DFT results

Ru(HF2)F4 (P-1, no. 2); r2SCAN+rVV10; number of 4d electrons per ruthenium atom in filled states: 5.2; band center ε_4d − E_VBM of occupied Ru states: -4.42 eV; number of 1s electrons per hydrogen atom in filled states: 0.3; band center ε_1s − E_VBM of occupied H states: -8.54 eV; number of 2p electrons per fluorine atom in filled states: 5.4; band center ε_2p − E_VBM of occupied F states: -3.55 eV
Y2NiCu3 (Pmm2, no. 25); r2SCAN meta-GGA; number of 4d electrons per yttrium atom in filled states: 2.2; yttrium 4d band centre (filled states only, Fermi level at zero): -2.41 eV; number of 3d electrons per nickel atom in filled states: 8.9; nickel 3d band centre (filled states only, Fermi level at zero): -1.66 eV; number of 3d electrons per copper atom in filled states: 9.7; copper 3d band centre (filled states only, Fermi level at zero): -3.29 eV
CsNaCeF6 (P-31c, no. 163); r2SCAN meta-GGA; number of 2p electrons per fluorine atom in filled states: 5.5; band center ε_2p − E_VBM of occupied F states: -0.83 eV
Ti4PdIn5 (P4/mmm, no. 123); r2SCAN meta-GGA; number of 5p electrons per indium atom in filled states: 2.4; indium 5p band centre (filled states only, Fermi level at zero): -3.21 eV